{"formula": "the third transition state in the aqueous cleavage of the In-P bond of In(OH)2(H2O)-PH2 (a cluster model of InP) by HF", "case": "1 further explicit water, etchant at 1 mol/L, a path on which the metal first binds the new group; at this point: In-P breaks", "xc": "ωB97M-V/SMD//B3LYP-D4", "In-P Wiberg bond order (bond to the leaving group)": 0.12, "intrinsic atomic orbital charge on the central In [e]": 1.59, "intrinsic atomic orbital charge on the leaving P [e]": 0.08}